DFT results

crystal, symmetry, case, method, remark, result
HfOs₂ Laves phase (101̄0), -, 4.5 Å film, DFT (r2SCAN), doubtful: it includes the strain energy of another functional's geometry, E_surf 2.95 J/m^2
rhombohedral GaAlO₃ (112̄0), R3c, 4.9 Å film, DFT (PBE), -, EA 4.88 eV
cubic TaNb₃ (110), Fm3̄m, 4.7 Å film, DFT (r2SCAN), -, WF 4.51 eV
Cs4SnPb3Cl12, Im-3m, -, PBE+D3(BJ), doubtful: it includes the strain energy of another functional's geometry, mixing energy relative to CsPbCl₃ and CsSnCl₃ in the Pm3̄m structure 0.827 meV/atom